DFT results

Formula  System  Method  Remark  Result
Si dangling bond (backed by two N and one O) with added O near the interface of Si4O5N2 on Si(001)  in the amorphous Si₄O₅N₂, 1.9 Å away from interface 1  HSE06 hybrid DFT  one site in one model; the passivant also bonds to other atoms  net spin magnetic moment in charge state -1 0.00 Bohr magnetons; shortest interatomic distance from the O atom to a bonded neighbour, Si, charge state -1 1.579 Å; intrinsic atomic orbital charge, O atom, q = -1 -0.94 e
hydroxylated m-HfO₂(1̄11) surface (OH coverage: 2.3 nm⁻² terminal, 2.3 nm⁻² bridging)  band of the antisymmetric C-O stretch of O bonded to C and Hf (one mode per cell) at the reacting site after the step OH* + CF3COOH → O2CCF3* + H2O, in-plane cell area of 1.3 nm²  r²SCAN+rVV10  such values missed their lab check in r2SCAN+rVV10; the product may have lower forms  ν̃_harm 1657 cm⁻¹; harmonic wavenumber after deuteration (H → D) 1657 cm⁻¹
oxygen interstitial (O_i) in amorphous Ga-Zn oxide with Ga:Zn = 1:5  site that forms a peroxide in charge state 0, with one O bonded to Ga at 1.94 Å and Zn at 2.05 and 2.23 Å and the other to Zn at 1.97 and 2.14 Å, EF at the CBM, referenced to ½O₂  r2SCAN meta-GGA  a learned potential made the glass; not checked against measurements, and a related check on crystals missed; one site in one model  E^f (q = 0) 0.76 eV; E^f (q = -2) -1.12 eV
Ga1 N1  gallium on the nitrogen site, net charge +2, S = 1 spin state, roughly trigonal (C_3v)  HSE06 hybrid DFT  -  sum of Ga atomic spin populations 1.33 electrons; sum of N atomic spin populations 0.67 electrons
Al(CH₃)Cl₂(ads) on Ru(0001)  -  rev-vdW-DF2  this method missed its lab check on binding energies; a bond is so stretched that an adsorbate may be little more than its pieces; some starts fell apart, so it may be short-lived  harmonic Gibbs free energy of adsorption at 10 Pa and 200 °C -1.20 eV; harmonic Gibbs free energy of adsorption at 10 Pa and 300 °C -0.94 eV; harmonic Gibbs free energy of adsorption at 10 Pa and 400 °C -0.69 eV
amorphous Ga-Zn mixed oxide with a molar Ga-to-Zn ratio of 5:1  Ga atom (bonded to 4 O; 2.66 Å from the defect) at interstitial H (charge -1; as a hydroxyl; nearest metals Ga at 2.3 Å, Zn at 2.4 Å, Ga at 2.5 Å, Ga at 2.6 Å and Ga at 2.7 Å)  r2SCAN meta-GGA  such values missed their lab check; a learned potential made the glass; metals trap two of the electrons, and in HSE06 such forms are almost never as stable as charge +1; includes a lasting rearrangement of the glass; the sign means little, as η is near 1  ⁷¹Ga NMR quadrupolar coupling parameter C_Q 9.3 MHz; asymmetry parameter of the nuclear quadrupole interaction 0.94
hydroxyl-covered (0001) face of alpha-Al₂O₃ bearing 15.3 bridged OH groups per square nanometre  intact adsorbed TiBr4, θ = 0.73 nm⁻²  r²SCAN on r²SCAN+rVV10 geometries  -  adsorbate-induced vacuum level shift relative to the adsorbate-free surface 1.89 eV
fluorine interstitial (F_i) in amorphous In-Zn oxide with In:Zn = 2:1  charge: -1, species: fluoride, F neighbors: In 2.19 Å, In 2.22 Å  r2SCAN meta-GGA  a learned potential made the glass  highest defect-mode frequency in the harmonic, fixed-host approximation 357 cm⁻¹; Bader charge q_Bader of that F -0.79 e
SiO₂ with an amorphous structure  one CO molecule, bottleneck of the migration path in one cell (ring of 7 Si, 7 O), centred 2.22 Å from the nearest unperturbed host atom, with a shortest contact of 2.55 Å between O and O  PBE0-D3(BJ) on r²SCAN+rVV10 geometries  not checked against measurements; a learned potential made the glass  permeation barrier (highest point on the lowest-barrier path through the glass, relative to the free gas) 0.70 eV; ETS − E_min for diffusion (TS: highest point of the easiest path through the glass, min: lowest-energy site) 0.97 eV
aqueous-phase scission of the Si-O linkage by F⁻ in the Si(CH₃)₂(OH)-OSiH₃ cluster representing a low-κ organosilicate dielectric  3 added explicit waters, c(etchant) = 1 mol/L, along the associative path  DLPNO-CCSD(T)/CBS//B3LYP-D4 plus ωB97M-V/SMD solvation  this method missed its lab check  effective activation Gibbs energy at 25 °C (maximum rise above the lowest preceding minimum, reactants included) 81.6 kJ/mol; decadic logarithm of the Eyring–Polanyi rate per bond in s⁻¹ at 25 °C with etchant at 1 mol dm⁻³ -1.5
In-Ga-Zn oxide (amorphous, 1:3:2 metal atomic ratio)  In atom (with a share of the trapped electrons; neighbours O at 2.08, 2.19 and 2.37 Å; nearest metal Ga at 2.71 Å; 2.96 Å from the defect) at an O vacancy holding one H (charge -1; as H on metal; the missing O was bonded to 1 In and 2 Ga; nearest metals Ga at 1.8 Å, Ga at 2.0 Å, Ga at 2.8 Å, In at 3.0 Å and Zn at 3.3 Å)  LAK on r²SCAN geometries  such values missed their lab check, which had only other elements; a learned potential made the glass; metals trap two of the electrons, and in HSE06 such forms are almost never as stable as charge +1; includes a lasting rearrangement of the glass; the sign means little, as η is near 1  ¹¹⁵In C_Q 412 MHz; asymmetry parameter of the nuclear quadrupole interaction 0.95
EI fragmentation CuCl(OH₂) + e⁻ → [H₂O]⁺ + CuCl + 2e⁻ (gas phase)  -  CCSD(T)//ωB97X-D3(BJ)  not checked against measurements  thermochemical threshold Eth(0 K) 13.83 eV
an isolated pair of neutral Na and Br atoms  lowest electronic state found, classical scattering by the repulsive part of the potential, Na striking Br at rest, by laboratory energy  scalar-relativistic r²SCAN  not checked against measurements  nuclear stopping cross section per target atom at a projectile energy of 129 eV 138 eV Å²; nuclear stopping cross section per target atom at a projectile energy of 386 eV 239 eV Å²; nuclear stopping cross section per target atom at a projectile energy of 1288 eV 394 eV Å²; nuclear stopping cross section per target atom at a projectile energy of 3863 eV 534 eV Å²
borophosphosilicate glass with a 3:2:14 molar ratio of boron to phosphorus to silicon (model composition Si₂₈B₆P₄O₇₅)  reaction Si-O + NH3 → Si-NH2 + H-O of one molecule with one Si-O bond, cleavage of one 1.66 Å bond chosen for a low-lying transition state, between an attacked Si bonded to 4 O and a leaving O bonded to 1 P and 1 Si with a bond angle of 123°  r²SCAN on r²SCAN+rVV10 geometries  barely checked against measurements; the glass is a bond-switching model; other bonds change too; probably about 0.2 eV too low, to judge by coupled cluster on molecules  Ea (from the molecule's lowest state next to the bond) 0.81 eV
Al substituting for Co at the coincidence interface of Si-terminated CoSi2(111) with N-terminated WC-type TaN(0001)  interfacial solute density of one atom per 0.86 nm², 7:12 surface cells in coincidence at 10.9°, TaN side strained by -2.2% and -2.2%  r2SCAN meta-GGA  this method missed its lab check; an idealized interface, with no sites tried inside the TaN; a lower structure may exist; the clean interface may be only metastable; the conductor would break within itself first; the fracture surfaces are metastable  Rice-Wang ΔW_sep per solute, solute retained on the cleaved TaN surface (< 0 embrittling) -0.98 eV; areal change in work of separation caused by the solute (negative if embrittling), solute on the TaN fracture surface -0.18 J m⁻²
the reaction CH2N* → CH2* + N* on Si-terminated C49-TiSi2(021) (axes a < c < b)  -  optB88-vdW//rev-vdW-DF2  the same calculation in rev-vdW-DF2 missed its lab check  reaction barrier measured from the adsorbed reactant 0.83 eV